First-principles data

According to LAK on r2SCAN geometries, an In atom (with a share of the trapped electrons; neighbours O at 2.10, 2.13 and 2.25 Å; nearest metal In at 3.03 Å; 3.24 Å from the defect) at an O vacancy holding one H (charge -1; as H on metal; the missing O was bonded to 2 Ga and 2 Zn; nearest metals Ga at 1.8 Å, Zn at 2.5 Å, Ga at 2.9 Å, In at 3.3 Å and Zn at 3.5 Å) in low-density amorphous InGaZnO$_{4}$ (5.24 g/cm³) (remark: such values missed their lab check, which had only other elements; a learned potential made the glass; it may ionize in a larger cell; metals trap two of the electrons, and in HSE06 such forms are almost never as stable as charge +1; includes a lasting rearrangement of the glass) has a C_Q (e²qQ/h) of ¹¹⁵In of 269 MHz and a η (EFG) of 0.86.